Calculated properties

When the gas-phase reaction InEt2(hmds) + NH3 → InEt(NH2)(hmds) + C2H6 (hmds: bis(trimethylsilyl)amido) is calculated with transition-state theory on r2SCAN-D4//PBE0-D3(BJ) (remark: not checked against measurements; the barrier from the reactants' complex may be much higher), the log10 k$_{eff}$ (s⁻¹) per molecule at 100 Pa co-reactant pressure and 200 °C is -5.9, the log10 k$_{eff}$ (s⁻¹) per molecule at 100 Pa co-reactant pressure and 300 °C is -4.5 and the log10 k$_{eff}$ (s⁻¹) per molecule at 100 Pa co-reactant pressure and 400 °C is -3.5.